Within r2SCAN, a neutral F interstitial in MgZn5O6 [Pm] (24-atom cell, from the pure elements) is found to have an E_form of -0.2 eV. A neutral chromium vacancy defect (site 3 of 5) in Ta₂NbCr₅N₄ [P4mm] (48-atom cell, from the pure elements) was studied in PBEsol (remark: doubtful), where its E_form equals 3.2 eV. Within r2SCAN, neutral boron in an interstitial position in Ni₂AlO₄ [I4₁/amd] (28-atom cell, from the pure elements) is found to have an E_form of -2.4 eV. Within SOGGA, a neutral S-on-W antisite in NbWMoS6 [P3m1] (36-atom cell, from the pure elements) (remark: doubtful: it includes the strain energy of another functional's geometry) is found to have an E_form of 5.9 eV. Within PET-OMat-S (machine-learned potential), a neutral silicon vacancy defect (next to 2 Si, 4 Ta and 2 Ti) in TiTa₂VSi₈ [C2] (36-atom cell, from the pure elements) is found to have an E_form of 0.1 eV. Within MACE-MPA-0 (machine-learned potential), a neutral silver-on-zinc antisite defect (site 3 of 3) in Sr₂AgZn₄Ga₃ [P4̄m2] (30-atom cell, from the pure elements) is found to have an E_form of 0.2 eV. Within MACE-MPA-0 (machine-learned potential), a neutral O interstitial in Sr3Al2Hf3O12 [R3] (40-atom cell, from the pure elements) (remark: doubtful: the cells may differ in a second way, such as a distortion that only some of them made, so their differences needn't come from the stated change) is found to have an E_form of -0.4 eV. A neutral single vacancy (site 2 of 2) in elemental iodine (I) [Cmcm] (32-atom cell, from the pure elements) was studied in SCAN (remark: doubtful: it includes the strain energy of another functional's geometry), where its E_form equals 0.9 eV. A neutral iron vacancy defect in Ta₄FeZn [P4/mcc] (24-atom cell, from the pure elements) was studied in r2SCAN, where its E_form equals 2.0 eV. A neutral nickel vacancy defect in Sr₃Ni₄Sb₄ [I4̄2m] (33-atom cell, from the pure elements) was studied in HSE06 (remark: doubtful: it includes the strain energy of another functional's geometry), where its E_form equals 0.7 eV. A neutral selenium vacancy defect (site 1 of 4) in TiSn₂TaSe₈ [C2/m] (24-atom cell, from the pure elements) was studied in HSE06+D3(BJ) (remark: doubtful: it includes the strain energy of another functional's geometry), where its E_form equals 1.9 eV. A neutral P vacancy in PBr5 [Pbcm] (48-atom cell, Br-rich) was studied in HSE06 (remark: doubtful: it includes the strain energy of another functional's geometry), where its E_form equals 0.5 eV. A neutral molybdenum-on-tantalum antisite defect (site 3 of 4) in Ta₅MoN₆ [P6̄] (36-atom cell, from the pure elements) was studied in PET-OMat-S (machine-learned potential), where its E_form equals 2.1 eV. Within r2SCAN, a neutral N vacancy in LiSr4B3N6 [Im-3m] (28-atom cell, from the pure elements) is found to have an E_form of 4.2 eV. Within SevenNet-l3i5 (machine-learned potential), a neutral silicon-on-rhodium antisite defect in SrRh₄Si₃ [P4/mmm] (32-atom cell, from the pure elements) is found to have an E_form of 1.3 eV. A neutral gold vacancy defect (site 1 of 5) in Sr₄Au₅Ge₃ [Cm] (36-atom cell, from the pure elements) was studied in MACE-MPA-0 (machine-learned potential), where its E_form equals 1.2 eV. Within LDA, a neutral magnesium vacancy defect (site 1 of 2) in Mg₄CdZnO₆ [C2/m] (24-atom cell, from the pure elements) (remark: doubtful: it includes the strain energy of another functional's geometry) is found to have an E_form of 8.8 eV. Within r2SCAN+rVV10, a neutral tin vacancy defect (site 1 of 2) in lead metastannate (PbSnO₃) [C2/c] (40-atom cell, from the pure elements) is found to have an E_form of 7.0 eV. A neutral selenium-on-sulfur antisite defect (site 2 of 5) in a sheet of Hf₂SnS₅Se (27-atom cell, from the pure elements) was studied in r2SCAN+SOC (remark: doubtful: it includes the strain energy of another functional's geometry), where its E_form equals 0.2 eV. A neutral In vacancy in InGa3Se4 [Pmm2] (32-atom cell, from the pure elements) was studied in rVV10, where its E_form equals 1.9 eV. Within OFR2, a neutral titanium vacancy defect (site 2 of 2) in Ta₅Ti₃C₈ [C222] (32-atom cell, from the pure elements) (remark: doubtful: it includes the strain energy of another functional's geometry) is found to have an E_form of 5.8 eV. A neutral indium vacancy defect in In₂Ga₂PSb₃ [R3̄m] (32-atom cell, from the pure elements) was studied in LDA (remark: doubtful: it includes the strain energy of another functional's geometry), where its E_form equals 1.3 eV. A neutral Al vacancy (next to 4 As) in Ga3Al2PAs4 [P1] (30-atom cell, from the pure elements) was studied in LDA (remark: doubtful: it includes the strain energy of another functional's geometry), where its E_form equals 4.0 eV. Within r2SCAN, a neutral S vacancy in a sheet of In2S2Se (35-atom cell, from the pure elements) is found to have an E_form of 2.1 eV.